[r2SCAN+rVV10, against HSE06's band edges] Zn2BeS3 [Cmc21, No. 36], P on the S site (PS): EA − EV = 1.06 eV, energy separation between the deepest defect level and the nearest band edge = 1.06 eV, peak position of the acceptor luminescence band = 2.86 eV, classical capture barrier height in the configuration coordinate diagram = 4.94 eV
[r2SCAN+rVV10, against HSE06's band edges] Ge2O3 [R-3, No. 148], Ga on the Ge site (GaGe) (remark: relaxed again to a c axis 11% shorter than its try's): EA − EV = 0.68 eV, energy separation between the deepest defect level and the nearest band edge = 0.68 eV
[r2SCAN+rVV10, against HSE06's band edges] Cd3GeTe4 [I-42m, No. 121], interstitial H atom (H_i): EA − EV = 0.45 eV, energy separation between the deepest defect level and the nearest band edge = 0.45 eV, defect formation energy of interstitial hydrogen in the +1 charge state for EF at the top of the valence band = 1.23 eV
[r2SCAN, against HSE06's band edges] rutile GeO2, Ga on the Ge site (GaGe): EA − EV = 0.66 eV, energy separation between the deepest defect level and the nearest band edge = 0.66 eV
[r2SCAN, against HSE06's band edges] Ga2Al8As5P5 [P1, No. 1], Si on the P site (SiP): EA − EV = 0.23 eV, energy separation between the deepest defect level and the nearest band edge = 0.23 eV, peak position of the acceptor luminescence band = 2.03 eV, classical capture barrier height in the configuration coordinate diagram = 9.17 eV
[r2SCAN+rVV10, against HSE06's band edges] GeSi13C14 [P3, No. 143], B on the C site (BC): EA − EV = 0.65 eV, energy separation between the deepest defect level and the nearest band edge = 0.65 eV
[r2SCAN, against HSE06's band edges] sulvanite-type Cu3TaS4 [P-43m], Cu vacancy: EA − EV = 0.13 eV, energy separation between the deepest defect level and the nearest band edge = 0.13 eV
[r2SCAN, against HSE06's band edges] tetragonal SiS2 [I-42d], Al on Si's site: EA − EV = 0.93 eV, energy separation between the deepest defect level and the nearest band edge = 0.93 eV, peak position of the acceptor luminescence band = 2.81 eV, classical capture barrier height in the configuration coordinate diagram = 4.24 eV
[r2SCAN+rVV10, against HSE06's band edges] wurtzite BeS [P63mc], P on S's site: EA − EV = 1.41 eV, energy separation between the deepest defect level and the nearest band edge = 1.41 eV, peak position of the acceptor luminescence band = 2.71 eV, classical capture barrier height in the configuration coordinate diagram = 3.62 eV
[r2SCAN+rVV10, against HSE06's band edges] Ag3AlSb2S6 [R-3, No. 148], Pd on the Ag site (PdAg): EA − EV = 0.39 eV, energy separation between the deepest defect level and the nearest band edge = 0.39 eV, peak position of the acceptor luminescence band = 1.44 eV, classical capture barrier height in the configuration coordinate diagram = 3.52 eV
[r2SCAN, against HSE06's band edges] K3Y3AgMgGaSe3S6 [P1], P on S's site: EA − EV = 0.82 eV, energy separation between the deepest defect level and the nearest band edge = 0.82 eV
[a hydrogen-like model (on r2SCAN+rVV10's band mass)] ZnBe4PoTe4 [R3m, No. 160], interstitial H atom (H_i) (remark: a hydrogen-like estimate): EA − EV = 0.08 eV, energy separation between the deepest defect level and the nearest band edge = 0.08 eV
[r2SCAN, against HSE06's band edges] LiGaSi2N4 [I-4], Al on Si's site: EA − EV = 1.22 eV, energy separation between the deepest defect level and the nearest band edge = 1.22 eV
[r2SCAN, against HSE06's band edges] Tl8Ge5O14 [R-3c, No. 167], N on the O site (NO): EA − EV = 1.09 eV, depth of the deepest nitrogen defect level = 1.09 eV
[r2SCAN+rVV10, against HSE06's band edges] MgInSnAs3 [Imm2, No. 44], Ge on the As site (GeAs): EA − EV = 0.06 eV, energy separation between the deepest defect level and the nearest band edge = 0.06 eV
[r2SCAN+rVV10, against HSE06's band edges] Mg9W12(OH)2S24Br16 [P3, No. 143], P on the S site (PS): EA − EV = 0.42 eV, energy separation between the deepest defect level and the nearest band edge = 0.42 eV, classical capture barrier height in the configuration coordinate diagram = 11.39 eV
[r2SCAN, against HSE06's band edges] Sr8Al12SnO24 [Pm-3m, No. 221], Be on the Al site (BeAl): EA − EV = 0.78 eV, energy separation between the deepest defect level and the nearest band edge = 0.77 eV
[r2SCAN, against HSE06's band edges] Cu2Zn5BeAl2Se4S6 [C222, No. 21], As on the Se site (AsSe): EA − EV = 0.45 eV, energy separation between the deepest defect level and the nearest band edge = 0.45 eV, peak position of the acceptor luminescence band = 2.21 eV, classical capture barrier height in the configuration coordinate diagram = 4.43 eV
[a hydrogen-like model (on r2SCAN's band mass)] MgGeP2 [Pna21, No. 33], Li on the Mg site (LiMg) (remark: a hydrogen-like estimate): EA − EV = 0.06 eV, energy separation between the deepest defect level and the nearest band edge = 0.06 eV
[r2SCAN, against HSE06's band edges] La2YTaO5Se2 [Cmcm, No. 63], Ca on the La site (CaLa): EA − EV = 0.39 eV, energy separation between the deepest defect level and the nearest band edge = 0.39 eV, peak position of the acceptor luminescence band = 1.65 eV, classical capture barrier height in the configuration coordinate diagram = 0.96 eV
[a hydrogen-like model (on r2SCAN+rVV10's band mass)] Be4PoSe3 [Pmn21, No. 31], interstitial H atom (H_i) (remark: a hydrogen-like estimate): EA − EV = 0.06 eV, energy separation between the deepest defect level and the nearest band edge = 0.06 eV
[r2SCAN, against HSE06's band edges] CaSO3 [P63, No. 173], N on the O site (NO): EA − EV = 0.92 eV, depth of the deepest nitrogen defect level = 0.92 eV
[r2SCAN+rVV10, against HSE06's band edges] Zn3BeS4 [I-42m], P on S's site: EA − EV = 1.13 eV, energy separation between the deepest defect level and the nearest band edge = 1.13 eV, peak position of the acceptor luminescence band = 2.57 eV, classical capture barrier height in the configuration coordinate diagram = 4.68 eV
[r2SCAN+rVV10, against HSE06's band edges] CdBe3Te4 [Pmn21, No. 31], Sb on the Te site (SbTe): EA − EV = 0.52 eV, energy separation between the deepest defect level and the nearest band edge = 0.52 eV, peak position of the acceptor luminescence band = 1.79 eV, classical capture barrier height in the configuration coordinate diagram = 3.17 eV